First-principles data

Compound & Symmetry & Case & Theory & Remark & Result \\
\hline
NaTl2AlF6 & Fm-3m & - & BLYP & without LO-TO splitting & top optical phonon 501 cm⁻¹ \\
hexagonal BaMg$_3$Se$_4$ & P6$_3$/mmc & - & DFT-PBEsol & - & hole mass (harmonic mean over directions) 0.311 m_e; shear modulus (Hill average) 32.34 GPa; Young's modulus (Hill average) 81.33 GPa; elastic constant C11 92.34 GPa; elastic constant C12 36.11 GPa \\
rhombohedral ordered HgSe$_{0.5}$Te$_{0.5}$ & R3m & - & LDA (VWN) & - & computed band gap 0.00 eV \\
rhombohedral SnSiO$_3$ & R-3 & - & DFT (LDA) & doubtful: it relaxed to a cell whose proportions differ from the given one's by over 8%; without LO-TO splitting & top optical phonon 791 cm⁻¹ \\
tetragonal NaCd$_2$AlS$_4$ & I-42m & on the lattice of AgCd2AlS4 & DD-RSH-CAM & - & computed smallest direct gap 4.150 eV \\
hexagonal IrZn$_2$Ge & P6$_3$/mmc & - & SevenNet-l3i5 (machine-learned potential) & without LO-TO splitting & top optical phonon 192 cm⁻¹ \\
orthorhombic Au$_2$In$_2$B & Immm & - & DFT-HSE06 & - & density of states within about 0.2 eV of the Fermi level 0.273 states/eV per atom \\
rhombohedral InAl$_4$N$_2$P$_3$ & R3m & - & DFT-r2SCAN & without LO-TO splitting & top optical phonon 748 cm⁻¹ \\
trigonal Pd$_2$NiSi$_6$ & P-3m1 & - & DFT-HSE06 & - & computed band gap 0.00 eV \\
tetragonal Ca$_4$AlAs & P4/mmm & - & optB88-vdW & - & energy of formation -0.62 eV per atom \\
CuAgSn & P4/nmm & on the lattice of CuInSn & DFT-PBEsol & - & density of states within about 0.2 eV of the Fermi level 0.431 states/eV per atom; Drude plasma energy (mean over directions) 7.474 eV; Drude plasma energy (in the basal plane) 7.845 eV; Drude plasma energy (along c) 6.671 eV; resistivity times mean free path, ρλ (mean over directions) 9.492 10⁻¹⁶ Ω m²; resistivity times mean free path, ρλ (in the basal plane) 8.561 10⁻¹⁶ Ω m² \\
Ba2MgAl7 & P-4m2 & - & DFT-HSE06 & - & computed band gap 0.00 eV \\
Cu2BrI & P42cm & - & PBEsol+D3(BJ) & without LO-TO splitting & top optical phonon 318 cm⁻¹ \\
tetragonal PtSeO$_4$ & I-4 & - & DFT-HSE06 & - & computed smallest direct gap 3.183 eV \\
BaPbMo2O8 & I-4 & - & TASK & - & computed band gap 4.16 eV \\
monoclinic MgYCuP$_2$ & Cm & - & DFT-PBEsol & - & volume 18.4 Å³ per atom \\